Simulation summary

reaction Ir(EtCp)* + H* → Ir* + EtCpH* on Ir(111), EtCpH: 1-ethylcyclopentadiene
functional: harmonic transition-state theory on rev-vdW-DF2
remark: this method missed its lab check on barriers; the path may rise further; only an estimate, as no saddle converged
log10(k$_{f}$/s⁻¹) at 200 °C, per site at unit coverages: -9.4
log10(k$_{f}$/s⁻¹) at 300 °C, per site at unit coverages: -6.0
log10(k$_{f}$/s⁻¹) at 400 °C, per site at unit coverages: -3.6
300 °C reverse rate constant per site at unit coverages, log10(k/s⁻¹): 5.8

reaction CH$_{2}$CHCCH$_{2}$* + O* → CH$_{2}$CCHCH* + OH* on the Ru(10-15) surface
functional: harmonic transition-state theory on optB88-vdW//rev-vdW-DF2
remark: the same calculation in rev-vdW-DF2 missed its lab check on barriers
log10(k$_{f}$/s⁻¹) at 200 °C, per site at unit coverages: -2.2
log10(k$_{f}$/s⁻¹) at 300 °C, per site at unit coverages: 0.5
log10(k$_{f}$/s⁻¹) at 400 °C, per site at unit coverages: 2.4
300 °C reverse rate constant per site at unit coverages, log10(k/s⁻¹): 0.4

TaNCl$_{2}$* dissociation into TaCl$_{2}$* and N* on the N-terminated ε-TaN(10-11) surface
functional: harmonic transition-state theory on r2SCAN+rVV10//rev-vdW-DF2
remark: the same calculation in rev-vdW-DF2 missed its lab check on barriers; the saddle has no imaginary mode on a rigid slab
base-10 logarithm of the forward reaction rate constant in s⁻¹ at 200 °C: -5.9
base-10 logarithm of the forward reaction rate constant in s⁻¹ at 300 °C: -2.6
base-10 logarithm of the forward reaction rate constant in s⁻¹ at 400 °C: -0.3
300 °C reverse rate constant per site at unit coverages, log10(k/s⁻¹): 7.7

H loss from SiH$_{2}$OC(CH$_{3}$)(CHC(CH$_{3}$)(O))* to give SiHOC(CH$_{3}$)(CHC(CH$_{3}$)(O))* + H* on RhSi(011) (MnP-type, Si-terminated, axis convention b < a < c)
functional: harmonic transition-state theory on rev-vdW-DF2
remark: this method missed its lab check on barriers
base-10 logarithm of the forward reaction rate constant in s⁻¹ at 200 °C: 11.5
base-10 logarithm of the forward reaction rate constant in s⁻¹ at 300 °C: 11.8
base-10 logarithm of the forward reaction rate constant in s⁻¹ at 400 °C: 12.1
300 °C reverse rate constant per site at unit coverages, log10(k/s⁻¹): 10.2

the reaction Mo(CH2CHCH2)Cp(CO)2* → MoCp(CO)2* + CH2CHCH2* on Mo(110)
functional: harmonic transition-state theory on RPBE//rev-vdW-DF2
remark: it probably has a faster way to split; only an estimate, as no saddle converged
base-10 logarithm of the forward reaction rate constant in s⁻¹ at 200 °C: 11.5
base-10 logarithm of the forward reaction rate constant in s⁻¹ at 300 °C: 11.7
base-10 logarithm of the forward reaction rate constant in s⁻¹ at 400 °C: 11.9
300 °C reverse rate constant per site at unit coverages, log10(k/s⁻¹): -2.0
log10 of the reactive sticking coefficient at 300 °C: 0.0

the reaction NH3* + Cl* → NH2* + HCl* on Si-terminated tetragonal MoSi2(112)
functional: harmonic transition-state theory on RPBE//rev-vdW-DF2
remark: a lower minimum lies just before the saddle
log10(k$_{f}$/s⁻¹) at 200 °C, per site at unit coverages: 3.1
log10(k$_{f}$/s⁻¹) at 300 °C, per site at unit coverages: 5.1
log10(k$_{f}$/s⁻¹) at 400 °C, per site at unit coverages: 6.5

formation of Mo(HF)(NH)F* from Mo(NH$_{2}$)F$_{2}$* on the Mo/N-terminated (001) surface of β-Mo$_{2}$N
functional: harmonic transition-state theory on RPBE//rev-vdW-DF2
base-10 logarithm of the forward reaction rate constant in s⁻¹ at 200 °C: -0.5
base-10 logarithm of the forward reaction rate constant in s⁻¹ at 300 °C: 1.9
base-10 logarithm of the forward reaction rate constant in s⁻¹ at 400 °C: 3.7
log₁₀ of the backward rate constant k$_{b}$ (s⁻¹) at 300 °C: 11.1

the reaction CH3C(CH)OH* → CH3C(CH)O* + H* on Al/Rh-terminated RhAl(110)
functional: harmonic transition-state theory on rev-vdW-DF2
remark: this method missed its lab check on barriers
base-10 logarithm of the forward reaction rate constant in s⁻¹ at 200 °C: 10.3
base-10 logarithm of the forward reaction rate constant in s⁻¹ at 300 °C: 10.9
base-10 logarithm of the forward reaction rate constant in s⁻¹ at 400 °C: 11.3
300 °C reverse rate constant per site at unit coverages, log10(k/s⁻¹): 3.8

*Si$_{3}$H$_{8}$ → *SiH$_{3}$SiHSiH$_{3}$ + *H on the Co/Si-terminated CoSi(100) facet
functional: harmonic transition-state theory on optB88-vdW//rev-vdW-DF2
remark: the same calculation in rev-vdW-DF2 missed its lab check on barriers; an adsorbate has partly split; it probably has a faster way to split; no saddle was found on the path
base-10 logarithm of the forward reaction rate constant in s⁻¹ at 200 °C: 10.7
base-10 logarithm of the forward reaction rate constant in s⁻¹ at 300 °C: 11.3
base-10 logarithm of the forward reaction rate constant in s⁻¹ at 400 °C: 11.8

the reaction O2* → 2 O* on Co/Si-terminated CoSi2(110)
functional: harmonic transition-state theory on RPBE//rev-vdW-DF2
remark: it probably has a faster way to split
base-10 logarithm of the forward reaction rate constant in s⁻¹ at 200 °C: 12.7
base-10 logarithm of the forward reaction rate constant in s⁻¹ at 300 °C: 12.7
base-10 logarithm of the forward reaction rate constant in s⁻¹ at 400 °C: 12.8
300 °C reverse rate constant per site at unit coverages, log10(k/s⁻¹): -23.8
log10 of the reactive sticking coefficient at 300 °C: 0.0

reaction Al(hfac)(CH3)* → Al(hfac)* + CH3* on Rh(111), hfac: hexafluoroacetylacetonate
functional: harmonic transition-state theory on RPBE//rev-vdW-DF2
base-10 logarithm of the forward reaction rate constant in s⁻¹ at 200 °C: 4.2
base-10 logarithm of the forward reaction rate constant in s⁻¹ at 300 °C: 5.6
base-10 logarithm of the forward reaction rate constant in s⁻¹ at 400 °C: 6.5
300 °C reverse rate constant per site at unit coverages, log10(k/s⁻¹): 12.4

decomposition of surface-bound CF$_{2}$O to surface-bound CFO and fluorine adatom on W(110)
functional: harmonic transition-state theory on r2SCAN+rVV10//rev-vdW-DF2
remark: the same calculation in rev-vdW-DF2 missed its lab check on barriers; the saddle is mainly another motion than the bond's breaking
base-10 logarithm of the forward reaction rate constant in s⁻¹ at 200 °C: 9.3
base-10 logarithm of the forward reaction rate constant in s⁻¹ at 300 °C: 9.8
base-10 logarithm of the forward reaction rate constant in s⁻¹ at 400 °C: 10.1
300 °C reverse rate constant per site at unit coverages, log10(k/s⁻¹): -7.8
log10 of the reactive sticking coefficient at 300 °C: 0.0

reaction Co(tmeda)Cl2* → Co(CH3N(CH3)CH2CHN(CH3)CH3)Cl2* + H* on Al/Co-terminated CoAl(110), tmeda: tetramethylethylenediamine
functional: harmonic transition-state theory on rev-vdW-DF2
remark: this method missed its lab check on barriers
base-10 logarithm of the forward reaction rate constant in s⁻¹ at 200 °C: -4.3
base-10 logarithm of the forward reaction rate constant in s⁻¹ at 300 °C: -1.6
base-10 logarithm of the forward reaction rate constant in s⁻¹ at 400 °C: 0.4
300 °C reverse rate constant per site at unit coverages, log10(k/s⁻¹): -8.2
log10 of the reactive sticking coefficient at 300 °C: -3.0

SiH$_{3}$N(CH$_{3}$)$_{2}$* dissociation into SiH$_{2}$N(CH$_{3}$)$_{2}$* and H* on the Si-terminated C49-TiSi$_{2}$(021) surface (a < c < b)
functional: harmonic transition-state theory on RPBE//rev-vdW-DF2
remark: the surface itself rearranges
base-10 logarithm of the forward reaction rate constant in s⁻¹ at 200 °C: 12.5
base-10 logarithm of the forward reaction rate constant in s⁻¹ at 300 °C: 12.7
base-10 logarithm of the forward reaction rate constant in s⁻¹ at 400 °C: 12.8
300 °C reverse rate constant per site at unit coverages, log10(k/s⁻¹): 9.8
log10 of the reactive sticking coefficient at 300 °C: -6.6

Al(C$_{2}$H$_{5}$)(a) → Al(a) + C$_{2}$H$_{5}$(a) on the (111) face of Al$_{3}$Sc exposing both Al and Sc
functional: harmonic transition-state theory on rev-vdW-DF2
remark: this method missed its lab check on barriers
base-10 logarithm of the forward reaction rate constant in s⁻¹ at 200 °C: 1.5
base-10 logarithm of the forward reaction rate constant in s⁻¹ at 300 °C: 3.5
base-10 logarithm of the forward reaction rate constant in s⁻¹ at 400 °C: 4.9
300 °C reverse rate constant per site at unit coverages, log10(k/s⁻¹): 6.1

the reaction HfHCl* → HfCl* + H* on Hf/N-terminated HfN(100)
functional: harmonic transition-state theory on optB88-vdW//rev-vdW-DF2
remark: the same calculation in rev-vdW-DF2 missed its lab check on barriers
base-10 logarithm of the forward reaction rate constant in s⁻¹ at 200 °C: -1.0
base-10 logarithm of the forward reaction rate constant in s⁻¹ at 300 °C: 1.6
base-10 logarithm of the forward reaction rate constant in s⁻¹ at 400 °C: 3.3

the reaction Ni(Cp)* → Ni* + (Cp)* on Al/Ni-terminated NiAl(110) precovered with 12.8 Al per nm², 0.94 nm² cell
functional: harmonic transition-state theory on r2SCAN+rVV10//rev-vdW-DF2
remark: the same calculation in rev-vdW-DF2 missed its lab check on clean surfaces' barriers; the barrier may be too high, as the path starts above the reactants' lowest state; the saddle is mainly another motion than the bond's breaking
base-10 logarithm of the forward reaction rate constant in s⁻¹ at 200 °C: 0.2
base-10 logarithm of the forward reaction rate constant in s⁻¹ at 300 °C: 2.5
base-10 logarithm of the forward reaction rate constant in s⁻¹ at 400 °C: 4.1

dissociation of adsorbed Ru(PF$_{3}$)$_{4}$ into adsorbed Ru(PF$_{3}$)$_{3}$ and adsorbed PF$_{3}$ on the Ru/Si-terminated (110) surface of CsCl-type RuSi
functional: harmonic transition-state theory on r2SCAN+rVV10//rev-vdW-DF2
remark: the same calculation in rev-vdW-DF2 missed its lab check on barriers; the saddle has no imaginary mode on a rigid slab
base-10 logarithm of the forward reaction rate constant in s⁻¹ at 200 °C: 12.3
base-10 logarithm of the forward reaction rate constant in s⁻¹ at 300 °C: 12.3
base-10 logarithm of the forward reaction rate constant in s⁻¹ at 400 °C: 12.3
300 °C reverse rate constant per site at unit coverages, log10(k/s⁻¹): -3.5

SiCl$_{3}$CH$_{2}$CHCH$_{2}$(ads) → SiCl$_{2}$CH$_{2}$CHCH$_{2}$(ads) + Cl(ads) on Ni-terminated δ-Ni$_{2}$Si(100) (axes b < a < c)
functional: harmonic transition-state theory on r2SCAN+rVV10//rev-vdW-DF2
remark: the same calculation in rev-vdW-DF2 missed its lab check on barriers
base-10 logarithm of the forward reaction rate constant in s⁻¹ at 200 °C: 7.9
base-10 logarithm of the forward reaction rate constant in s⁻¹ at 300 °C: 8.7
base-10 logarithm of the forward reaction rate constant in s⁻¹ at 400 °C: 9.2
300 °C reverse rate constant per site at unit coverages, log10(k/s⁻¹): -2.8
log10 of the reactive sticking coefficient at 300 °C: 0.0

the reaction AlBrCl* → AlCl* + Br* on Al-terminated Al3Ta(110)
functional: harmonic transition-state theory on r2SCAN+rVV10//rev-vdW-DF2
remark: the same calculation in rev-vdW-DF2 missed its lab check on barriers
base-10 logarithm of the forward reaction rate constant in s⁻¹ at 200 °C: 5.4
base-10 logarithm of the forward reaction rate constant in s⁻¹ at 300 °C: 6.6
base-10 logarithm of the forward reaction rate constant in s⁻¹ at 400 °C: 7.5
300 °C reverse rate constant per site at unit coverages, log10(k/s⁻¹): 11.4

WCl$_{5}$* + SiCl$_{3}$* → WCl$_{4}$* + SiCl$_{4}$* on tetragonal WSi$_{2}$(112) (Si termination)
functional: harmonic transition-state theory on RPBE//rev-vdW-DF2
remark: the saddle is mainly another motion than the bond's breaking; a reactant or product has no intact minimum; further bonds break past the saddle
log10(k$_{f}$/s⁻¹) at 200 °C, per site at unit coverages: -9.0
log10(k$_{f}$/s⁻¹) at 300 °C, per site at unit coverages: -5.5
log10(k$_{f}$/s⁻¹) at 400 °C, per site at unit coverages: -3.0

the reaction SiCl3N(C(CH3)(NCH3))(CH3)* → Me-amd* + SiCl3* on Ni/Si-terminated NiSi(111), Me-amd: N,N'-dimethylacetamidinate
functional: harmonic transition-state theory on optB88-vdW//rev-vdW-DF2
remark: the same calculation in rev-vdW-DF2 missed its lab check on barriers; a lower, chelated state may have been missed; only an estimate, as no saddle converged
base-10 logarithm of the forward reaction rate constant in s⁻¹ at 200 °C: 5.9
base-10 logarithm of the forward reaction rate constant in s⁻¹ at 300 °C: 7.2
base-10 logarithm of the forward reaction rate constant in s⁻¹ at 400 °C: 8.2

the reaction cyclo[CH(SiI)CHCHCHCH]* → cyclo[CH(Si)CHCHCHCH]* + I* on Sc/Si-terminated ScSi(010) (axes c < a < b)
functional: harmonic transition-state theory on r2SCAN+rVV10//rev-vdW-DF2
remark: the same calculation in rev-vdW-DF2 missed its lab check on barriers; the path may rise further; a lower path, on which other bonds change too, may exist; the barrier may be far too high, as the path may not begin at the reactant's lowest pose; only an estimate, as no saddle converged
base-10 logarithm of the forward reaction rate constant in s⁻¹ at 200 °C: 2.6
base-10 logarithm of the forward reaction rate constant in s⁻¹ at 300 °C: 4.2
base-10 logarithm of the forward reaction rate constant in s⁻¹ at 400 °C: 5.3

reaction Cu(acac)2* + H* → Cu(acac)* + Hacac* on Al-terminated θ-CuAl2(001), Hacac: acetylacetone (enol), acac: acetylacetonate
functional: harmonic transition-state theory on r2SCAN+rVV10//rev-vdW-DF2
remark: the same calculation in rev-vdW-DF2 missed its lab check on barriers; a bond is so stretched that an adsorbate may be little more than its pieces; the barrier may be far too high, as the path may not begin at the reactant's lowest pose
log10(k$_{f}$/s⁻¹) at 200 °C, per site at unit coverages: -7.4
log10(k$_{f}$/s⁻¹) at 300 °C, per site at unit coverages: -3.8
log10(k$_{f}$/s⁻¹) at 400 °C, per site at unit coverages: -1.2

reaction Mo(Cp)* → Mo* + (Cp)* on Si-terminated Mo3Si(110)
functional: harmonic transition-state theory on r2SCAN+rVV10//rev-vdW-DF2
remark: the same calculation in rev-vdW-DF2 missed its lab check on barriers
base-10 logarithm of the forward reaction rate constant in s⁻¹ at 200 °C: -16.0
base-10 logarithm of the forward reaction rate constant in s⁻¹ at 300 °C: -10.9
base-10 logarithm of the forward reaction rate constant in s⁻¹ at 400 °C: -7.3
300 °C reverse rate constant per site at unit coverages, log10(k/s⁻¹): 8.8

reaction Al(C2H5)3Cl* + Ti(N(CH3)2)2Cl* → Ti(N(CH3)2)2(C2H5)Cl* + Al(C2H5)2Cl* on Al-terminated Al3Ti(110)
functional: harmonic transition-state theory on r2SCAN+rVV10//rev-vdW-DF2
remark: the same calculation in rev-vdW-DF2 missed its lab check on barriers; may include the slab's own magnetism; only an estimate, as no saddle converged
log10(k$_{f}$/s⁻¹) at 200 °C, per site at unit coverages: -0.7
log10(k$_{f}$/s⁻¹) at 300 °C, per site at unit coverages: 1.3
log10(k$_{f}$/s⁻¹) at 400 °C, per site at unit coverages: 2.7
300 °C reverse rate constant per site at unit coverages, log10(k/s⁻¹): 1.8

step in which adsorbed Al(CH$_{3}$)$_{2}$ and adsorbed IrCl(CO)$_{3}$ react to give adsorbed Al(CH$_{3}$)$_{2}$Cl and adsorbed Ir(CO)$_{3}$ on Al/Ir-terminated IrAl(110)
functional: harmonic transition-state theory on r2SCAN+rVV10//rev-vdW-DF2
remark: the same calculation in rev-vdW-DF2 missed its lab check on barriers
log10(k$_{f}$/s⁻¹) at 200 °C, per site at unit coverages: 7.0
log10(k$_{f}$/s⁻¹) at 300 °C, per site at unit coverages: 8.1
log10(k$_{f}$/s⁻¹) at 400 °C, per site at unit coverages: 8.8
300 °C reverse rate constant per site at unit coverages, log10(k/s⁻¹): 1.0

decomposition of surface-bound CH$_{3}$CHOH to surface-bound CH$_{2}$CHOH and hydrogen adatom on Ni(111)
functional: harmonic transition-state theory on optB88-vdW//rev-vdW-DF2
remark: the same calculation in rev-vdW-DF2 missed its lab check on barriers
base-10 logarithm of the forward reaction rate constant in s⁻¹ at 200 °C: 7.8
base-10 logarithm of the forward reaction rate constant in s⁻¹ at 300 °C: 8.7
base-10 logarithm of the forward reaction rate constant in s⁻¹ at 400 °C: 9.3
300 °C reverse rate constant per site at unit coverages, log10(k/s⁻¹): 6.3

reaction Hf(CH3NCH2)(N(CH3)2)* → Hf(N(CH3)2)* + CH3NCH2* on Si-terminated HfSi(210) (axes b < c < a)
functional: harmonic transition-state theory on r2SCAN+rVV10//rev-vdW-DF2
remark: the same calculation in rev-vdW-DF2 missed its lab check on barriers
base-10 logarithm of the forward reaction rate constant in s⁻¹ at 200 °C: -6.2
base-10 logarithm of the forward reaction rate constant in s⁻¹ at 300 °C: -2.7
base-10 logarithm of the forward reaction rate constant in s⁻¹ at 400 °C: -0.2
300 °C reverse rate constant per site at unit coverages, log10(k/s⁻¹): 10.2

reaction Co(Cp)* → Co(cyclo[CCHCHCHCH])* + H* on Co(0001)
functional: harmonic transition-state theory on optB88-vdW//rev-vdW-DF2
remark: the same calculation in rev-vdW-DF2 missed its lab check on barriers
base-10 logarithm of the forward reaction rate constant in s⁻¹ at 200 °C: 2.2
base-10 logarithm of the forward reaction rate constant in s⁻¹ at 300 °C: 4.1
base-10 logarithm of the forward reaction rate constant in s⁻¹ at 400 °C: 5.4
300 °C reverse rate constant per site at unit coverages, log10(k/s⁻¹): 6.0

the reaction CH2CHCHO* + O* → CHCHCHO* + OH* on Cu(111)
functional: harmonic transition-state theory on rev-vdW-DF2
remark: this method missed its lab check on barriers
log10(k$_{f}$/s⁻¹) at 200 °C, per site at unit coverages: 4.0
log10(k$_{f}$/s⁻¹) at 300 °C, per site at unit coverages: 5.6
log10(k$_{f}$/s⁻¹) at 400 °C, per site at unit coverages: 6.8
300 °C reverse rate constant per site at unit coverages, log10(k/s⁻¹): 4.6

*TiHNF → *TiHN + *F on the N/Ti-terminated TiN(100) facet
functional: harmonic transition-state theory on rev-vdW-DF2
remark: this method missed its lab check on barriers
base-10 logarithm of the forward reaction rate constant in s⁻¹ at 200 °C: -7.3
base-10 logarithm of the forward reaction rate constant in s⁻¹ at 300 °C: -3.8
base-10 logarithm of the forward reaction rate constant in s⁻¹ at 400 °C: -1.3
300 °C reverse rate constant per site at unit coverages, log10(k/s⁻¹): 6.3